{"compound": "bare tungsten(110)", "system": "H2 adsorbed on a full inhibitor layer of butanethiol (bound by BuSH → C4H9* + S* + ½ H2; 2.7 per nm²), 1.48 nm² of surface per supercell", "method": "r2SCAN+rVV10", "remark": "this method missed its lab check on layers' densities and losses", "molecular adsorption energy, E(surface + molecule) − E(surface) − E(molecule) [eV]": -0.08}
{"compound": "amorphous SiO2 with 4.1 OH per nm²", "system": "pivalic acid adsorbed, 1.45 nm² cell", "method": "optB88-vdW//r2SCAN+rVV10", "remark": "not checked against measurements; one patch of a glass that a learned potential made; the slab has a lower form", "molecular adsorption energy, E(surface + molecule) − E(surface) − E(molecule) [eV]": -1.47}
{"compound": "bare Ru(0001)", "system": "(cyclopentadienyl)tris(dimethylamido)hafnium adsorbed on a full inhibitor layer of CF3COOH (bound by CF3COOH → C2O2F3* + ½ H2; 6.3 per nm²), 1.57 nm² cell", "method": "rev-vdW-DF2//r2SCAN+rVV10", "remark": "not checked against measurements; the adsorbed precursor is ionized, so this holds only at about one per cell", "molecular adsorption energy, E(surface + molecule) − E(surface) − E(molecule) [eV]": -0.77}
{"compound": "bare copper(111)", "system": "HfCl4 adsorbed on a full inhibitor layer of 2,2,6,6-tetramethyl-3,5-heptanedione (enol) (bound by Hthd → C11H19O2* + ½ H2; 1.3 per nm²), 1.48 nm² of surface per supercell", "method": "r2SCAN+rVV10", "remark": "not checked against measurements; the inhibitors move aside, over an unknown barrier", "molecular adsorption energy, E(surface + molecule) − E(surface) − E(molecule) [eV]": -0.55}
{"compound": "amorphous Al2O3 with 7.2 OH per nm²", "system": "H2 adsorbed on a full inhibitor layer of benzenethiol (bound by PhSH + OH* → C6H5S* + H2O; 2.7 per nm²), 1.11 nm² cell", "method": "rev-vdW-DF2//r2SCAN+rVV10", "remark": "r2SCAN+rVV10 missed its lab check on layers' densities and losses; includes a surface proton's move; one patch of a glass that a learned potential made; the reference surface relaxed to a lower form; the slab has a lower form", "molecular adsorption energy, E(surface + molecule) − E(surface) − E(molecule) [eV]": -0.08}
{"compound": "OH-terminated amorphous HfO2 (6.7 OH nm⁻²)", "system": "diethyl sulfide adsorbed, 1.19 nm² of surface per supercell", "method": "HSE06-D3(BJ)//r2SCAN+rVV10", "remark": "not checked against measurements; one patch of a glass that a learned potential made", "molecular adsorption energy, E(surface + molecule) − E(surface) − E(molecule) [eV]": -1.37}
{"compound": "bare Mo(110)", "system": "bis(2,4-dimethylpentadienyl)ruthenium adsorbed, 1.12 nm² cell", "method": "optB88-vdW//r2SCAN+rVV10", "remark": "not checked against measurements; the adsorbed molecule has a nearly broken bond", "molecular adsorption energy, E(surface + molecule) − E(surface) − E(molecule) [eV]": -3.86}
{"compound": "clean TiN(100)", "system": "MoO2Cl2 adsorbed on a full inhibitor layer of benzotriazole (bound by benzotriazole → C6H4N3* + ½ H2; 5.0 per nm²), 1.78 nm² of surface per supercell", "method": "optB88-vdW//r2SCAN+rVV10", "remark": "not checked against measurements; its electronic state is in doubt", "molecular adsorption energy, E(surface + molecule) − E(surface) − E(molecule) [eV]": -0.56}
{"compound": "amorphous Si3N4 with 4.3 NH2 and 4.3 NH per nm²", "system": "thiophene adsorbed, 1.16 nm² cell", "method": "ωB97M-V//r2SCAN+rVV10", "remark": "not checked against measurements; one patch of a glass that a learned potential made; the slab has a lower form", "molecular adsorption energy, E(surface + molecule) − E(surface) − E(molecule) [eV]": -0.61}
{"compound": "Cu2O(100) with 5.6 bridging OH per 100 Å² (model for the native oxide on copper)", "system": "tricarbonyl(trimethylenemethane)ruthenium adsorbed on a full inhibitor layer of acetylacetone (enol) (bound by Hacac + OH* → C5H7O2* + H2O; 2.8 per nm²), 1.43 nm² of surface per supercell", "method": "HSE06-D3(BJ)//r2SCAN+rVV10", "remark": "not checked against measurements", "molecular adsorption energy, E(surface + molecule) − E(surface) − E(molecule) [eV]": -0.44}
{"compound": "amorphous TiO2 with 4.1 OH per nm²", "system": "tetrakis(dimethylamido)hafnium adsorbed on a full inhibitor layer of bis(dimethylamino)dimethylsilane (bound by SiMe2(NMe2)2 + H* → SiC4H12N* + C2H7N; 2.0 per nm²), less one molecule per cell,, 1.46 nm² cell", "method": "r2SCAN+rVV10", "remark": "not checked against measurements; one patch of a glass that a learned potential made", "molecular adsorption energy, E(surface + molecule) − E(surface) − E(molecule) [eV]": -2.03}
{"compound": "OH-terminated amorphous Ta2O5 (4.7 OH nm⁻²)", "system": "tricarbonyl(trimethylenemethane)ruthenium adsorbed, 1.27 nm² of surface per supercell", "method": "HSE06-D3(BJ)//r2SCAN+rVV10", "remark": "not checked against measurements; one patch of a glass that a learned potential made; the slab has a lower form", "molecular adsorption energy, E(surface + molecule) − E(surface) − E(molecule) [eV]": -1.12}